formula & symmetry & system & theory & result \\
\hline
PdNi2(100) slab & Immm, #71 & 5.3 Å thick film & DFT-PBE & net magnetic moment μ 0.59 μB per atom \\
TiTaMo2Si8 & C222, #21 & neutral V_{Mo} center, 24 atoms per supercell & DFT-r2SCAN & density of states N(E) averaged over approximately E_F ± 0.4 eV 0.307 states/eV per atom \\